DFT results

We ran transition-state theory on ωB97M-V//r2SCAN+rVV10 on HfCl4 adsorbed on a full inhibitor layer of benzotriazole (bound by benzotriazole + NH2* → C6H4N3* + NH3; 3.4 per nm²) on a-Si3N4 surface bearing 4.3 NH2 groups and 4.3 NH groups per nm² (1.16 nm² supercell) (remark: not checked against measurements; one patch of a glass that a learned potential made; the slab has a lower form; with estimated vibrations) and found that its Arrhenius activation energy of molecular desorption (250 °C) is 0.65 eV, its log10 of the rate constant of molecular desorption in s⁻¹ (150 °C) is 8.7, its log10 of the rate constant of molecular desorption in s⁻¹ (250 °C) is 10.2 and its log10 of the rate constant of molecular desorption in s⁻¹ (350 °C) is 11.2. We ran transition-state theory on optB88-vdW//r2SCAN+rVV10 on WOCl4 adsorbed on a full inhibitor layer of butanethiol (bound by BuSH → C4H9* + S* + ½ H2; 2.7 per nm²) on bare W(110) (1.48 nm² cell) (remark: not checked against measurements; each molecule is taken to wait as the bound ion; the adsorbed precursor is ionized, so this holds only at about one per cell; with estimated vibrations) and found that its Arrhenius activation energy of molecular desorption (400 °C) is 1.45 eV, its log10 of the rate constant of molecular desorption in s⁻¹ (250 °C) is 2.7, its log10 of the rate constant of molecular desorption in s⁻¹ (400 °C) is 5.8 and its log10 of the rate constant of molecular desorption in s⁻¹ (550 °C) is 7.8. When ethanol adsorbed on amorphous HfO2 with 6.7 OH/nm² (1.19 nm² supercell) is calculated with transition-state theory on ωB97M-V//r2SCAN+rVV10 (remark: not checked against measurements; one patch of a glass that a learned potential made), the Arrhenius activation energy of molecular desorption (250 °C) is 1.10 eV, the log10 of the rate constant of molecular desorption in s⁻¹ (150 °C) is 4.4, the log10 of the rate constant of molecular desorption in s⁻¹ (250 °C) is 6.9, the log10 of the rate constant of molecular desorption in s⁻¹ (350 °C) is 8.6 and the log10 of the rate constant of molecular desorption in s⁻¹ (450 °C) is 9.8. When H2O adsorbed on a full inhibitor layer of butanethiol (bound by BuSH + OH* → C4H9S* + H2O; 2.7 per nm²) on amorphous TiO2 with 4.1 OH per nm² (1.46 nm² cell) is calculated with transition-state theory on HSE06-D3(BJ)//r2SCAN+rVV10 (remark: r2SCAN+rVV10 missed its lab check on layers' densities and losses; one patch of a glass that a learned potential made), the Arrhenius activation energy of molecular desorption (250 °C) is 0.62 eV, the log10 of the rate constant of molecular desorption in s⁻¹ (150 °C) is 8.5, the log10 of the rate constant of molecular desorption in s⁻¹ (250 °C) is 9.9, the log10 of the rate constant of molecular desorption in s⁻¹ (350 °C) is 10.9 and the log10 of the rate constant of molecular desorption in s⁻¹ (450 °C) is 11.5. We ran transition-state theory on r2SCAN+rVV10 on tricarbonyl(trimethylenemethane)ruthenium adsorbed on a full inhibitor layer of bis(dimethylamino)dimethylsilane (bound by SiMe2(NMe2)2 + H* → SiC4H12N* + C2H7N; 1.9 per nm²), less one molecule per cell, on disordered RuO2 on Ru(0001) with an OH density of 3.8 nm⁻² (ruthenium native-oxide model) (1.57 nm² supercell) (remark: not checked against measurements; one patch of a glass that a learned potential made; with estimated vibrations) and found that its Arrhenius activation energy of molecular desorption (250 °C) is 0.81 eV, its log10 of the prefactor of molecular desorption in s⁻¹ (250 °C) is 17.6, its log10 of the rate constant of molecular desorption in s⁻¹ (150 °C) is 7.9, its log10 of the rate constant of molecular desorption in s⁻¹ (250 °C) is 9.7 and its log10 of the rate constant of molecular desorption in s⁻¹ (350 °C) is 11.0. We ran transition-state theory on optB88-vdW//r2SCAN+rVV10 on Si3H8 adsorbed on dried non-crystalline SiO2 featuring exposed, strained Si sites and free OH groups at an areal density of 1.4 nm⁻² (1.45 nm² supercell) (remark: not checked against measurements; one patch of a glass that a learned potential made; the slab has a lower form) and found that its Arrhenius activation energy of molecular desorption (250 °C) is 0.66 eV, its log10 of the rate constant of molecular desorption in s⁻¹ (150 °C) is 9.2, its log10 of the rate constant of molecular desorption in s⁻¹ (250 °C) is 10.8, its log10 of the rate constant of molecular desorption in s⁻¹ (350 °C) is 11.8 and its log10 of the rate constant of molecular desorption in s⁻¹ (450 °C) is 12.5. When tricarbonyl(trimethylenemethane)ruthenium adsorbed on Co (0001), bare (0.84 nm² supercell) is calculated with transition-state theory on r2SCAN+rVV10 (remark: the adsorbed molecule has a nearly broken bond), the Arrhenius activation energy of molecular desorption (250 °C) is 3.06 eV, the log10 of the prefactor of molecular desorption in s⁻¹ (250 °C) is 18.6, the log10 of the rate constant of molecular desorption in s⁻¹ (150 °C) is -17.8, the log10 of the rate constant of molecular desorption in s⁻¹ (250 °C) is -10.9, the log10 of the rate constant of molecular desorption in s⁻¹ (350 °C) is -6.1 and the log10 of the rate constant of molecular desorption in s⁻¹ (450 °C) is -2.8. We ran transition-state theory on optB88-vdW//r2SCAN+rVV10 on bis(2,4-dimethylpentadienyl)ruthenium adsorbed on a full inhibitor layer of (dimethylamino)trimethylsilane (bound by SiMe3(NMe2) → SiC5H14N* + ½ H2; 1.9 per nm²), less one molecule per cell, on Ru (0001), bare (1.57 nm² supercell) (remark: not checked against measurements; the inhibitors move aside, over an unknown barrier; with estimated vibrations) and found that its Arrhenius activation energy of molecular desorption (250 °C) is 1.91 eV, its log10 of the rate constant of molecular desorption in s⁻¹ (150 °C) is -3.1, its log10 of the rate constant of molecular desorption in s⁻¹ (250 °C) is 1.3 and its log10 of the rate constant of molecular desorption in s⁻¹ (350 °C) is 4.2. We ran transition-state theory on r2SCAN+rVV10 on MoCl5 adsorbed on a full inhibitor layer of HCOOH (bound by HCOOH + OH* → CHO2* + H2O; 4.5 per nm²), less one molecule per cell, on amorphous Al2O3 with 7.2 OH/nm² (1.11 nm² supercell) (remark: not checked against measurements; one patch of a glass that a learned potential made; the slab has a lower form; with estimated vibrations) and found that its Arrhenius activation energy of molecular desorption (400 °C) is 1.51 eV, its log10 of the prefactor of molecular desorption in s⁻¹ (400 °C) is 17.5, its log10 of the rate constant of molecular desorption in s⁻¹ (250 °C) is 2.9, its log10 of the rate constant of molecular desorption in s⁻¹ (400 °C) is 6.2 and its log10 of the rate constant of molecular desorption in s⁻¹ (550 °C) is 8.3. When (cyclopentadienyl)tris(dimethylamido)hafnium adsorbed on amorphous Ta2O5 with 4.7 OH per nm² (1.27 nm² cell) is calculated with transition-state theory on rev-vdW-DF2//r2SCAN+rVV10 (remark: not checked against measurements; one patch of a glass that a learned potential made; the slab has a lower form), the Arrhenius activation energy of molecular desorption (250 °C) is 1.52 eV, the log10 of the rate constant of molecular desorption in s⁻¹ (150 °C) is 3.8, the log10 of the rate constant of molecular desorption in s⁻¹ (250 °C) is 7.3, the log10 of the rate constant of molecular desorption in s⁻¹ (350 °C) is 9.6 and the log10 of the rate constant of molecular desorption in s⁻¹ (450 °C) is 11.3. We ran transition-state theory on r2SCAN+rVV10 on tricarbonyl(trimethylenemethane)ruthenium adsorbed on a full inhibitor layer of acetic acid (bound by AcOH → C2H3O* + O* + ½ H2; 3.9 per nm²), less one molecule per cell, on Mo (110), bare (1.54 nm² supercell) (remark: not checked against measurements; it binds more strongly between the inhibitors; rates may be too high at low temperature; with estimated vibrations) and found that its Arrhenius activation energy of molecular desorption (250 °C) is 0.88 eV, its log10 of the prefactor of molecular desorption in s⁻¹ (250 °C) is 20.0, its log10 of the rate constant of molecular desorption in s⁻¹ (150 °C) is 9.5, its log10 of the rate constant of molecular desorption in s⁻¹ (250 °C) is 11.5 and its log10 of the rate constant of molecular desorption in s⁻¹ (350 °C) is 12.9. We ran transition-state theory on r2SCAN+rVV10 on MoO2Cl2 adsorbed on a full inhibitor layer of butanal (bound by butanal + H* → C4H9O*; 3.0 per nm²), less one molecule per cell, on hydroxylated monoclinic ZrO2(-111), with 4.5 bridging OH per nm² (1.33 nm² cell) (remark: not checked against measurements; with estimated vibrations) and found that its Arrhenius activation energy of molecular desorption (400 °C) is 2.16 eV, its log10 of the prefactor of molecular desorption in s⁻¹ (400 °C) is 18.7, its log10 of the rate constant of molecular desorption in s⁻¹ (250 °C) is -2.1, its log10 of the rate constant of molecular desorption in s⁻¹ (400 °C) is 2.5 and its log10 of the rate constant of molecular desorption in s⁻¹ (550 °C) is 5.5. When bis(ethylcyclopentadienyl)ruthenium adsorbed on a full inhibitor layer of butylphosphonic acid (bound by BuPO3H2 + H* → PC4H10O3* + H2; 5.1 per nm²), less one molecule per cell, on 2×1-reconstructed Si(100) with both atoms of each dimer terminated by one H apiece (1.18 nm² supercell) is calculated with transition-state theory on optB88-vdW//r2SCAN+rVV10 (remark: not checked against measurements; with estimated vibrations), the Arrhenius activation energy of molecular desorption (250 °C) is 0.90 eV, the log10 of the rate constant of molecular desorption in s⁻¹ (150 °C) is 7.5, the log10 of the rate constant of molecular desorption in s⁻¹ (250 °C) is 9.6 and the log10 of the rate constant of molecular desorption in s⁻¹ (350 °C) is 10.9. We ran transition-state theory on optB88-vdW//r2SCAN+rVV10 on (cyclopentadienyl)tris(dimethylamido)hafnium adsorbed on a full inhibitor layer of 1,2,4-triazole (bound by triazole → C2H2N3* + ½ H2; 5.4 per nm²) on Cu (111), bare (1.48 nm² supercell) (remark: not checked against measurements; with estimated vibrations) and found that its Arrhenius activation energy of molecular desorption (250 °C) is 1.61 eV, its log10 of the rate constant of molecular desorption in s⁻¹ (150 °C) is 0.2, its log10 of the rate constant of molecular desorption in s⁻¹ (250 °C) is 3.9 and its log10 of the rate constant of molecular desorption in s⁻¹ (350 °C) is 6.4. When bis(ethylcyclopentadienyl)ruthenium adsorbed on 4H-SiC(0001), with one OH on each top Si atom (0.98 nm² cell) is calculated with transition-state theory on HSE06-D3(BJ)//r2SCAN+rVV10 (remark: not checked against measurements; on the hexagonally stacked one of this polytype's two terraces), the Arrhenius activation energy of molecular desorption (250 °C) is 0.73 eV, the log10 of the rate constant of molecular desorption in s⁻¹ (150 °C) is 8.8, the log10 of the rate constant of molecular desorption in s⁻¹ (250 °C) is 10.5, the log10 of the rate constant of molecular desorption in s⁻¹ (350 °C) is 11.6 and the log10 of the rate constant of molecular desorption in s⁻¹ (450 °C) is 12.4.